| compound | space group | functional | remark | electron effective mass [m0] |
|---|---|---|---|---|
| Cd4Hg2S3Se3 | Cm, no. 8 | DFT-r2SCAN | - | 0.08 |
| gallium orthoniobate | I-4, no. 82 | DFT-PBEsol | doubtful | 0.88 |
| Al7P4Sb2As | P1, no. 1 | BEEF-vdW | doubtful | 0.34 |
| Mg6TiO8 | Fm-3m | LDA+U | doubtful | 2.93 |
| BaSn2Te3 | P-3m1 | revTPSS | - | 0.18 |
| AlGaB2Sb3As | Pm, no. 6 | DFT-r2SCAN | doubtful: the gap is so narrow that the bands may be inverted | 0.26 |
| ordered Mg0.75Zn0.25Se0.5Te0.5 | R3m, no. 160 | DFT-r2SCAN | - | 0.17 |
| CsVOBr4 | C2 | mBEEF | doubtful | 4.47 |
| PbZn3Se2Te2 | Amm2, no. 38 | BLYP | - | 0.29 |
| CoSr2I6 | C2/m | r2SCAN+rVV10 | - | 4.14 |
| ordered FrNaTe0.25Se0.75 | I4mm, no. 107 | TASK | - | 0.28 |
| K2AuAgS2 | C2/m, no. 12 | r2SCAN+D3(BJ) | - | 0.43 |
| Na2Al2OSe3 | C2, no. 5 | HISS | - | 0.28 |
| B2NP | P-4m2, no. 115 | DFT (LDA) | - | 0.25 |
| KAgTe | P4/nmm, no. 129 | BEEF-vdW | - | 0.15 |
| ordered Ga0.75Al0.25As0.25Sb0.5P0.25 | Pm, no. 6 | DFT (LDA) | doubtful | 0.15 |
| Sr2ZrPbO6 | P21/c, no. 14 | DFT-r2SCAN | - | 0.48 |
| Sn2TiS3Se3 | P3m1, no. 156 | optB88-vdW | doubtful | 0.77 |
| Mg4SnZnO6 | P-3m1, no. 164 | DFT (LDA) | - | 0.75 |
| TiSnPtS6 | R3, no. 146 | HSE06+D3(BJ) | - | 1.10 |
| AgCuAsO4 | I-4 | DFT-r2SCAN | - | 2.34 |
| K2SiF2Cl4 | C2/m, no. 12 | WC | - | 0.77 |
| ordered ZnS0.25Te0.75 | P3m1, no. 156 | DFT-HSE06 | - | 0.17 |
| CsMgAgO2 | Cmme, no. 67 | DFT-PBEsol | - | 0.80 |
| P2SSe2 | R-3m | optB86b-vdW | doubtful: the gap is so narrow that the bands may be inverted | 0.12 |
| ordered Rb0.5K0.5CaSb | P4mm, no. 99 | DFT-HSE06 | doubtful | 0.24 |
| ordered Ga0.5Al0.5As0.75Sb0.25 | Cmm2, no. 35 | HLE17 | - | 0.07 |
| Ba2BiI | R-3m, no. 166 | GLLB-SC | - | 0.43 |
| Rb2CdO2 | I4/mmm, no. 139 | TM | - | 0.66 |
| ordered Mg0.5Hg0.5Te | I-42d, no. 122 | DFT-HSE06 | - | 0.12 |
| TiSi3C4 | Cm, no. 8 | DFT-HSE06 | - | 0.51 |
| YScV2O8 | I-4 | DFT (LDA) | - | 2.01 |